RPBE gives an isolated Co adatom on Ta(110) whose top layer contains Mg at a fraction of 1/4 (remark: the same calculation in r2SCAN+rVV10 missed its lab check on metal adatoms; functionals disagree on its spin; the added element's arrangement is assumed) an atomic adsorption energy with respect to the isolated atom (negative means binding) of -4.441 eV.

PBEsol on HSE06 geometries gives Sc on Hf's site next to a vacancy of O in monoclinic HfO2 in P21/c (charge 0, spin 1/2, on the O site with 3 Hf at a mean 2.08 Å, about C1 symmetry, nucleus: Hf with 7 O at 2.05 to 2.25 Å, 3.38 Å from the atom with the most spin) (remark: hardly checked against measurements for such a metal; the orbital term is left out, and may be large; the isotropic part lacks core polarization) an isotropic hyperfine coupling constant of ¹⁷⁷Hf of 17.3 MHz and an axial part (A∥ − A_iso)/2 of the ¹⁷⁷Hf hyperfine tensor of 0.41 MHz.

r2SCAN gives As on the Si site next to a Si vacancy in 4H-silicon carbide in P6_3mc, #186 (on the hexagonal site of Si and the quasi-cubic site of Si, net spin 2 μB at charge +1 and 3 μB at charge 0, in a metastable form at charge +1) (remark: the same atoms are lower as another defect; may be a broken-symmetry spin state; the spin is unsure; such values missed their lab check) a reorganisation energy λ for q = +1, starting at the q = 0 equilibrium geometry of 0.24 eV, a dimensionless Huang–Rhys coupling constant S for the defect relaxing in charge state +1 from its charge 0 geometry of 3.9, an effective phonon energy ħΩ in charge state +1, along the +1/0 configuration coordinate of 46 meV, a reorganisation energy λ for q = 0, starting at the q = +1 equilibrium geometry of 0.23 eV, a dimensionless Huang–Rhys coupling constant S for the defect relaxing in charge state 0 from its charge +1 geometry of 3.9 and an effective phonon energy ħΩ in charge state 0, along the +1/0 configuration coordinate of 45 meV.

rev-vdW-DF2 gives the band of the bend of SiH bonded to four Mo (the lower in wavenumber of 2 such; one mode per cell) at the reacting site after the step SiH3* → SiH2* + H* (earlier: SiH4 dissociates at its bond to H) on bare Mo(110) (1.1 nm² cell) (remark: not checked against measurements; the product may have lower forms) an infrared band strength per cell for out-of-plane polarisation of 0.0 km/mol.

PBEsol on HSE06 geometries predicts that Al on Zr's site next to Ta on Hf's site in HfZrO4 in Pc (polar orthorhombic phase, Hf and Zr in alternate (001) planes, charge -1, spin 1/2, about C1 symmetry, nucleus: Zr with 7 O at 2.05 to 2.31 Å, 3.43 Å from the atom with the most spin) has a Voronoi spin population of the atom of 0.015 electrons.

r²SCAN+rVV10 gives the etch step (*Ge)GeF3 + H2O(g) → *GeH + GeF3(OH)(g) (H2O breaking the last Ge-Ge back bond; once the site has reacted with 2 HF) on Ge(111), with one H on each top Ge atom (1.25 nm² cell) (remark: not checked against measurements; may include the relief of strain in an etched pit) a relative energy of the separated products (separated reactants = 0) of 0.35 eV, an energy of the adsorbed products relative to the separated reactants of -0.08 eV and an energy required to desorb the volatile reaction product of 0.44 eV.

r2SCAN gives cleavage through a sheet of Si on Ir sites in the (111) plane of Ir in Fm-3m (3.91 Si per nm² or 1 per 4 primitive cells of the plane, neutral cell, cut between atomic planes 2.22 Å apart, with Si in the crystal before cleaving) a Bader charge on Si of 1.03 e, a minimum Si-Ir distance of 2.689 angstrom and an expansion perpendicular to the sheet of -0.02 angstrom.

HSE06 on r²SCAN geometries gives a Ga atom (bonded to 4 O at 1.80 to 2.02 Å) in amorphous In-Ga-Zn oxide (In:Ga:Zn = 2:3:1) (defect-free, quenched sample 6) (remark: such values missed their lab check; a learned potential made the glass) a C_Q(⁷¹Ga) of 35.9 MHz.

rev-vdW-DF2 gives the band of the bend of OH bonded to Hf and Si (one mode per cell) at the reacting site before the step O-HfCl3* + O → O-HfOCl2* + Cl (earlier: HfCl4 binds at O-H and loses Cl as HCl) on α-cristobalite SiO2(101) with 4.9 single silanols per nm² (1.6 nm² cell) (remark: not checked against measurements) an infrared band strength per cell for out-of-plane polarisation of 110 km/mol.

r2SCAN gives diffusion of the Al self-interstitial along the coincidence interface of RuAl(110) with Ti(0001) (matched at 10:18 surface cells, rotated by 5.3°, Ti strained by -2.2% and -4.2%) (remark: this method missed its lab check; an idealized interface; metastable, as the host can rebuild around the defect; a path might leave an antisite behind; may depend on the cell's width) a diffusion barrier along [001] of 2.24 eV and a diffusion barrier along [1-10] of 2.24 eV.

PW6B95-D3(BJ)//ωB97X-D3(BJ) gives the gas-phase reaction MoH2Cp2 + SiH(NH2)3 → MoH3Cp + Si(NH2)3(cyclo[CHCHCHCHCH]) (second reactant: a molecular model of a hydride on nitride; surface modeled: silicon nitride) (remark: not checked against measurements; the saddle lies below the separated products; another of the model's groups binds in the highest saddle, which may lie too low) a Δ‡H at 298 K (singlet PES, referenced to separated reactants) of 203.9 kJ/mol.

ωB97M-V/SMD//B3LYP-D4 gives the aqueous oxidation of the Si-H bond of Si(GeH3)3-H (a SiGe cluster model) by peracetic acid with HF (3 further explicit waters, etchant at 1 mol/L, its parts already together, one-step oxidation) (remark: this method missed its lab check; the change with temperature is unreliable) an activation free energy at 80 °C (largest rise from the reactants or any earlier minimum) of 150.3 kJ/mol and a common logarithm of the transition-state theory (TST) rate per bond per second with 1 molar pre-associated etchant at 80 °C of -9.4.